Calculated properties

formula & space group & case & functional & surface energy σ [J m⁻²] \\
\hline
rock-salt LaN(210) surface & - & LaN termination above LaN & r²SCAN & 0.8 \\
LiCaSb(001) surface & Pnma, no. 62 & Li termination above Sb & r²SCAN & 0.7 \\
Sc3SbO7 & C2221 & (011) surface, ending in 3 O over O & r²SCAN & 0.9 \\
Nb6SbTe(100) surface & Pm-3, no. 200 & half a layer of Nb2Te termination above Nb & r²SCAN & 2.0 \\
Y2Sc4Ge3O2 & I4/mmm & (101) surface, ending in ScO over Y & r²SCAN & 1.3 \\
Tl2Hg3S4(20-1) surface & C2/c, no. 15 & Tl termination above S, Hg, Tl, HgS2 and S & r²SCAN+rVV10 & 0.4 \\
antiperovskite Ca3BiN(210) surface & - & half a layer of CaBi termination above Ca2N & r²SCAN & 1.1 \\
Ca2VO3(10-10) surface & P-3m1, no. 164 & CaO termination above VO & r²SCAN+U & 1.9 \\
Pd3Ga7(110) surface & Im-3m, no. 229 & half a layer of Ga termination above Pd & r²SCAN & 1.1 \\
Ca2Ga2O5(010) surface & Ima2, no. 46 & half a layer of O termination above O & r²SCAN & 1.4 \\
C15 CaAl2(111) surface & Fd-3m, no. 227 & half a layer of Al termination above Ca & r²SCAN & 1.0 \\
InAlCl4(001) surface & Pnma, no. 62 & Cl termination above Cl and 2 Cl & r²SCAN+rVV10 & 0.1 \\
ZrAu3(001) surface & Pmmn, no. 59 & 2 Au termination above ZrAu & r²SCAN & 1.3 \\
trigonal YOF(0001) surface & - & F termination above Y & r²SCAN & 0.5 \\
Rh2FeSn(101) surface & I4/mmm, no. 139 & half a layer of Fe termination above Rh & r²SCAN & 1.9 \\
β-Mg2V2O7(01-1) surface & - & O termination above O & r²SCAN & 0.9 \\
La5Si4(100) surface & P41212, no. 92 & Si termination above La, La and 2 La & r²SCAN & 1.0 \\
TaO2 & P21/c & (11-1) surface, ending in O over O and Ta & r²SCAN & 1.3 \\
Sr2AlMoO6 & I4/mmm & (101) surface, ending in half a plane of Al over SrO3 & r²SCAN+U & 1.6 \\
X1-Gd2SiO5(010) surface & - & O termination above GdO & r²SCAN & 1.0 \\
Zr5Al4(10-10) surface & P63/mcm, no. 193 & Al termination above Zr & r²SCAN & 1.7 \\
NaCr3O8(112) surface & C2/m, no. 12 & O termination above O & r²SCAN+U & 0.5 \\
CrNb2Se4(100) surface & C2/m, no. 12 & half a layer of Cr termination above Se & r²SCAN & 0.7 \\
InGa7Sb8 & F-43m & (100) surface, ending in half a plane of Ga over 4 Sb & r²SCAN+rVV10 & 0.8 \\